First-principles data

Crystal & System & Functional & Remark & Vertical photoionization energy for electron emission from charge state -2 [eV] \\
\hline
m-hafnium(IV) oxide & H-H pair (Hᵢ–Hᵢ), total spin moment of 1 μB in the -1 charge state and 0 μB in the -2 charge state, with a metastable structure in the -2 charge state & HISS & one charge is never the lowest (negative U); the pair isn't bound at some charges; such values missed their lab check & 4.95 \\